Simulation summary

r²SCAN gives interstitial phosphorus (P<sub>i</sub>) diffusion in tetragonal Al<sub>3</sub>Ru<sub>2</sub> (#139) (highest TS for 3D diffusion, P coordination: 2 Al + 4 Ru, off-lattice host Al) a minimum P-Al distance of 2.05 Å, a minimum P-Ru distance of 2.12 Å, an off-centre distance of phosphorus from the closest ideal aluminum site (vacated) of 1.15 Å and a phosphorus hopping distance of 1.99 Å.